DFT results

Calculations on rhombohedral SnTcF<sub>6</sub> (space group R-3) with r2SCAN yield a 5s-projected electron count per Sn site in the occupied bands of 1.9, an occupied Sn 5s band center relative to the valence band maximum of -3.27 eV, a 5p-projected electron count per Sn site in the occupied bands of 0.6, an occupied Sn 5p band center relative to the valence band maximum of -5.31 eV, a 4d-projected electron count per Tc site in the occupied bands of 4.5 and an occupied Tc 4d band center relative to the valence band maximum of -3.43 eV.

Calculations on SrSe3 (space group Aea2) with r²SCAN+rVV10 yield a heat of formation of -1.14 eV atom⁻¹.

With r2SCAN, we obtain for orthorhombic PrCoAl<sub>4</sub> (space group Pmma) an ε<sub>2</sub> at 3 eV excluding the intraband (Drude) term of 19 and an ε<sub>2</sub> at 5 eV excluding the intraband (Drude) term of 9.0.

With r²SCAN+rVV10, we obtain for C12H13N2O8V (space group P-1) a mean atoms-in-molecules (AIM) basin volume for N of 12.7 Å3, a mean atoms-in-molecules (AIM) basin volume for H of 4.1 Å3, a mean atoms-in-molecules (AIM) basin volume for V of 7.5 Å3, a mean atoms-in-molecules (AIM) basin volume for C of 9.4 Å3 and a mean atoms-in-molecules (AIM) basin volume for O of 17.6 Å3.

With r2SCAN, we obtain for triclinic Pt<sub>2</sub>Cu<sub>2</sub>Au<sub>3</sub> (space group P-1) a G of 34.0 GPa, a Young's modulus of elasticity of 96.1 GPa, a negative ratio of transverse to axial strain of 0.41, a calculated density of 17.2 g/cm^3, a bulk modulus −V(∂P/∂V) of 180 GPa and an elastic anisotropy index Aᵁ of 1.2.

Calculations on orthorhombic PtAgAu<sub>4</sub> (space group Cmc2<sub>1</sub>) with r2SCAN yield a mean atoms-in-molecules (AIM) basin volume for Pt of 17.6 Å3, a mean atoms-in-molecules (AIM) basin volume for Ag of 14.9 Å3 and a mean atoms-in-molecules (AIM) basin volume for Au of 17.5 Å3.

With r²SCAN+U, we obtain for monoclinic Sr<sub>3</sub>NdTi<sub>4</sub>O<sub>12</sub> (space group Pm) a Ti–O nearest-neighbor distance of 1.95 Å, a Nd–O nearest-neighbor distance of 2.43 Å and a Sr–O nearest-neighbor distance of 2.54 Å.

Calculations on trigonal Cs<sub>2</sub>CeYSe<sub>4</sub> (space group P-3m1) with r²SCAN+rVV10 yield a valence-band effective DOS at 300 K of 1.1e+21 cm^-3, a valence-band separation E<sub>v1</sub> − E<sub>v2</sub> within the VBM spin channel of 1.60 eV and an energy distance to the opposite-spin VBM of 1.55 eV.

With r²SCAN+rVV10, we obtain for tetragonal K<sub>8</sub>SrTe<sub>6</sub> (space group I-42m) a ρ × λ (worst axis) of 335 ×10⁻¹⁶ Ω m².

Calculations on triclinic CdIn<sub>2</sub>Te<sub>2</sub>Se<sub>2</sub> (space group P1) with r²SCAN+rVV10 yield a mean atoms-in-molecules (AIM) basin volume for Cd of 23.2 Å3, a mean atoms-in-molecules (AIM) basin volume for In of 22.8 Å3, a mean atoms-in-molecules (AIM) basin volume for Te of 42.1 Å3 and a mean atoms-in-molecules (AIM) basin volume for Se of 35.3 Å3.

Calculations on Pt2CuZn3 (space group P-3m1) with r2SCAN yield a perceptual lightness L* of 85, a CIELAB red-green coordinate a* of 4, a CIELAB b* (+ yellow, − blue) of 17 and a CIELAB chroma C* of 18.

Calculations on rhombohedral YSbO<sub>3</sub> (space group R3m) with r2SCAN yield a computed min. direct gap of 4.15 eV and a computed energy gap including spin-orbit interaction of 3.98 eV.